compound & functional & remark & reaction energy at infinite separation of the adsorbed species [eV] \\
\hline
conversion of surface-bound RuOF₄ and BH₂ into surface-bound RuOF₃ and BH₂F on Ru(0001) & optB88-vdW//rev-vdW-DF2 & this method puts whole depositions too far uphill; a bond is so stretched that an adsorbate may be little more than its pieces & -1.33 \\